r²SCAN run on Co3Ge (Cmcm) finished: nearest neighbours (Co–Co) = 2.39 Å, nearest neighbours (Co–Ge) = 2.39 Å
r²SCAN run on Ni4RuPt3 (C2/m) finished: nearest neighbours (Ni–Pt) = 2.58 Å, nearest neighbours (Ni–Ru) = 2.60 Å
r2SCAN+U run on cotunnite-type MnF2 (Pnma) finished: nearest neighbours (Mn–F) = 2.16 Å
r²SCAN run on Pa2AsON (P3m1) finished: nearest neighbours (Pa–N) = 2.24 Å, nearest neighbours (Pa–O) = 2.32 Å, nearest neighbours (Pa–As) = 2.97 Å
r2SCAN+rVV10 run on MnTaTe2 (Cmce) finished: nearest neighbours (Mn–Te) = 2.60 Å, nearest neighbours (Mn–Ta) = 2.67 Å
r²SCAN run on Ca4Rh7Bi6 (Im-3m) finished: nearest neighbours (Rh–Bi) = 2.77 Å, nearest neighbours (Ca–Rh) = 3.16 Å
r2SCAN+rVV10 run on BaAg2SiSe2S2 (C2) finished: nearest neighbours (Si–S) = 2.12 Å, nearest neighbours (Si–Se) = 2.28 Å, nearest neighbours (Ag–S) = 2.53 Å, nearest neighbours (Ag–Se) = 2.56 Å, nearest neighbours (Ba–S) = 3.28 Å
r²SCAN run on Ti4Ta4W3 (C2/m) finished: nearest neighbours (Ti–Ti) = 2.70 Å, nearest neighbours (Ti–W) = 2.72 Å, nearest neighbours (Ta–W) = 2.73 Å